Crystal	Case	Functional	Remark	Energy barrier of the back reaction from the adsorbed products [eV]
hydroxylated α-cristobalite SiO₂(101) with 4.9 single silanols per nm²	etch step (*O)2(*S)SiF + HF(g) + NH3(g) → (*O)(*S)SiF2 + *OH + NH3(g) (HF breaking the Si-O back bond, with NH3 as the proton's relay; S in place of one of the site's O neighbours), 1.63 nm² surface cell	RPBE//r2SCAN+rVV10	r2SCAN+rVV10 missed its lab check on barriers; a higher saddle may lie on the way; the product is barely a minimum; the saddle covers only a later part of the step; the saddle covers only part of the step	0.06